Within PET-OMat-S (machine-learned potential), a sheet of Ni2P2Se5S (remark: not the ground state; doubtful: the cell and its end members may not have kept one structure) is found to have a mixing energy relative to isostructural NiPS3 and NiPSe3 sheets of 4.502 meV per atom.